Compound, Theory, Remark, ΔE (surface-bond-breaking vs lowest-energy intact configuration) [eV]
adsorbed Ti cluster of size n = 6 on Pt(111), r²SCAN+rVV10, "this method missed its lab check; reactions weren't searched for, so a lower one may exist", -7.15
adsorbed rhenium cluster of 4 atoms on clean distorted cubic TaN(100), DFT-PBEsol, "a soft, vacancy-free slab, unlike the real crystal; the same calculation in r2SCAN+rVV10 missed its lab check; reactions weren't searched for, so a lower one may exist", -1.33
a 4-atom Ni cluster on monolayer MoTe2, r²SCAN+rVV10, "this method missed its lab check; reactions weren't searched for, so a lower one may exist", -0.69